Computed values

## RbCuCl2 (R-3m)
DD-r2SCANH with spin-orbit coupling results
DD-r2SCANH minimum direct gap minus fundamental gap: 0.30 eV